Simulation summary

We ran WC on a (110) slab of Ba-Pd-Ga compound BaPdGa (about 10 Å thick (on the ordered crystal's own axes), with La for the outermost Ba) and found that its density of states within about 0.2 eV of the Fermi level is 0.660 states/eV per atom. When a substitutional Ge impurity at the Al site (Ge_Al) in Li-Hf-Pt-Al compound LiHfPtAl [No. 216] (1 in 8) is calculated with DFT-PBEsol, the substitution energy is 1.29 eV. When the (0001) surface of Mg4Cu2Zn [R-3m] (14.1 Å film) is calculated with DFT (r2SCAN), the mean distance to the nearest neighbour is 2.688 Å, the distance between the film's outermost nuclei is 12.53 Å and the shortest distance between two atoms is 2.647 Å. We ran DFT (r2SCAN) on Mn5ZnGa2 [I4/mmm] and found that its magnetic moment is 2.14 μB per atom. We ran hybrid DFT (HSE06) on a substitutional W impurity at the Zr site (W_Zr) in hafnium zirconium nitride (HfZrN₂) [No. 187] (1 in 9) and found that its substitution energy is 3.69 eV. We ran DFT-PBEsol on a neutral Nb vacancy (V_Nb) (site 4 of 5) in Nb-W-Fe compound Nb₁₄WFe [No. 123] (32-atom cell, from the pure elements) and found that its formation energy is 3.13 eV. We ran DFT (r2SCAN) on a neutral Fe-on-Mn antisite in Ti2MnFeRh2Al2 [P-4m2] (32-atom cell, from the pure elements) (remark: doubtful) and found that its formation energy is -0.97 eV. When a neutral Sb vacancy (V_Sb) (site 6 of 7) in indium gallium aluminum antimonide (InGa₅AlSb₇) [No. 8] (28-atom cell, from the pure elements) is calculated with hybrid DFT (HSE06) (remark: doubtful: it includes the strain energy of another functional's geometry), the formation energy is 3.38 eV. When the (001) surface of H2InPO5 [P-1] (13.0 Å film) is calculated with HISS, the theoretical smallest direct gap is 6.253 eV. We ran r2SCAN+D3(BJ) on Ti2SnPtSe8 [C2/m] and found that its theoretical band gap is 0.22 eV. We ran DFT-PBEsol on a substitutional H impurity at the O site (H_O) (3-fold site) in BaMnS₂O₈ [No. 148] (1 in 32) and found that its net spin moment of the cell is 19 μB and its largest spin moment on one atom is 4.344 μB. When calcium lead molybdenum oxide (CaPbMo₂O₈) [No. 82] is calculated with mBEEF, the electron effective mass is 2.01 electron masses. When Ga₂AsSb(100) [No. 4] (11.4 Å film) is calculated with BEEF-vdW, the work function is 4.63 eV. When the Sc-Ru-Cu-Au compound Sc₆Ru₄CuAu [No. 139] is calculated with MS-B86bl, the theoretical band gap is 0.00 eV. When a (101)-oriented surface of Ti-In-Al compound Ti₃InAl₂ [No. 123] (8.4 Å film) is calculated with r2SCAN+D3(BJ)-ATM, the surface energy is 2.07 J/m². We ran HSE03 on MgCd4O5 [I-4] and found that its theoretical smallest direct gap is 1.414 eV. When a (0001)-oriented surface of Mg-Rh-Ag compound Mg₄Rh₂Ag₃ [No. 164] (8.4 Å film) is calculated with r2SCAN+rVV10, the work function is 4.19 eV. When the Co-Ni-Al compound Co₅Ni₂Al₅ [No. 5] is calculated with DFT-PBEsol, the lattice constant a is 7.756 Å, the lattice constant b is 4.478 Å and the lattice constant c is 8.500 Å. We ran rev-vdW-DF2 on tin tungsten molybdenum sulfide (SnWMoS₆) [No. 8] (remark: doubtful: the gap is so narrow that the bands may be inverted) and found that its hole mass (harmonic mean over directions) is 2.593 m_e. We ran DFT (r2SCAN) on Bi substituting for W in WMnFe4 [F-43m] (1 in 4) and found that its density of states within about 0.4 eV of the Fermi level is 0.548 states/eV per atom, its spin polarisation near the Fermi level is -5.36 %, its net spin moment of the cell is 49.81 μB and its largest spin moment on one atom is 3.602 μB. We ran HISS on layered antiperovskite Na₄OI₂(100) (4.6 Å film) and found that its ionization energy is 5.74 eV. We ran DFT (r2SCAN) on MoSn2O6 [P42/mnm] and found that its lattice constant a is 4.723 Å, its lattice constant c is 9.621 Å, its density is 6.645 g/cm³, its mean distance to the nearest neighbour is 2.032 Å and its shortest distance between two atoms is 2.004 Å. We ran hybrid DFT (HSE06) on the Rh-Pt-Al compound RhPtAl₂ [No. 123] and found that its density of states within about 0.4 eV of the Fermi level is 0.201 states/eV per atom. We ran DFT (LDA) on a (112̄0)-oriented surface of cesium lithium mercury fluoride (CsLiHgF₆) [No. 149] (5.5 Å film) (remark: doubtful: the cells may differ in a second way, such as a distortion that only some of them made, so their differences needn't come from the stated change) and found that its ionization energy is 7.96 eV.